First-principles data

r²SCAN run on 4H-SiC (P63mc) with Be on 1.56% of the Si sites (7.6×10²⁰ cm⁻³), periodic array of neutral dopants, site beside 4 C (hexagonal), at the undoped r2SCAN lattice, a competing form, moved to the site beside 4 C (quasi-cubic), site symmetry 3m (remark: not checked against measurements) finished: excess energy over the preferred structure with the dopant on a site of 3m symmetry = 0.06 eV, mean nearest-neighbour distance of beryllium = 1.909 Å, d_min(Be–NN) = 1.835 Å, largest first-shell Be–neighbor separation = 1.934 Å, deviation of the beryllium position from the ideal site = 0.06 Å